Crystal; Space group; Method; Remark; Result
AlGeNi₄Zn₂; P4/mmm; r²SCAN; -; ΔE_f -0.3 eV/atom
AsCu₂Li₄S₈Sb; P4̄; r²SCAN; -; ΔE_f -0.7 eV/atom
(111) TiSi2-type Ge₂Ti surface; -; r²SCAN; -; γ_surf 1.3 J/m2
Co₁₇Eu₂; R3̄m; r²SCAN; -; K_0 141 GPa
Ag31Cu(SO4)8Te8; P1; r2SCANh; -; ΔE_f -0.8 eV/atom
(001) Au₂Co₃Ta₄ surface; I4/mcm; r²SCAN; -; r²SCAN adsorption energy of F -0.98 eV
HgMg₂S₃; Cmc2₁; HSE; -; computed E_g (direct) 3.02 eV
(111) Y₂Zn₃ surface; Cmcm; r²SCAN; perhaps lowered by a distortion; γ_surf 1.1 J/m2